Computed values

Crystal & Space group & System & Theory & Result \\
\hline
hexagonal GaTi$_{4}$SiC$_{2}$ & P$\bar{6}$m2, No. 187 & - & DFT-r2SCAN & DOS within ~0.4 eV of E$_{F}$ 0.358 states/eV per atom \\
rhombohedral Al$_{3}$InP$_{3}$Sb & R3m, No. 160 & zinc substitutional on aluminum (next to 4 P), 1 in 12 & r²SCAN+D3(BJ)-ATM & ΔE$_{sub}$ 0.9 eV \\